{"formula": "W7Mo", "sg": "C2/m", "case": "+0.5% biaxial strain in the (001) plane", "xc": "DFT-PBE", "computed band gap [eV]": 0.0}
{"formula": "Zr4Nb2C3N3", "sg": "P3m1", "xc": "revPBE", "computed band gap [eV]": 0.0}
{"formula": "Hf2GeO6", "sg": "P-3m1", "xc": "DFT-r2SCAN", "computed band gap [eV]": 2.8}
{"formula": "In5GaSe6", "case": "freestanding sheet", "xc": "HSE06@PBE", "computed band gap [eV]": 2.1}
{"formula": "K2Na3Ag3Se4", "sg": "Cm", "xc": "DFT-r2SCAN", "computed band gap [eV]": 1.3}
{"formula": "CoNi3GeSi3", "sg": "Pm", "case": "ε_biax = +2% in the (001) plane", "xc": "DFT-r2SCAN", "computed band gap [eV]": 0.0}
{"formula": "AlBAs2", "sg": "I212121", "case": "ε_[001] = -3%, uniaxial", "xc": "DFT-PBEsol", "computed band gap [eV]": 0.5}
{"formula": "HgZn5S4Se2", "sg": "Cm", "case": "ε_biax = +1.5% in the (001) plane", "xc": "HSE06@PBE", "computed band gap [eV]": 1.8}
{"formula": "W3ZrGeSi7", "sg": "I4mm", "case": "on the lattice of W3MoGeSi7", "xc": "DFT-r2SCAN", "computed band gap [eV]": 0.0}
{"formula": "RhCd2", "sg": "P4/mmm", "case": "ε_biax = +1.6% in the (001) plane", "xc": "DFT-PBE", "computed band gap [eV]": 0.0}
{"formula": "CuNiSeTe", "sg": "R3m", "case": "external pressure of 12 GPa", "xc": "DFT-PBE", "computed band gap [eV]": 0.0}
{"formula": "MgSn3O4", "sg": "Pm", "xc": "HSE06@PBE", "computed band gap [eV]": 1.6}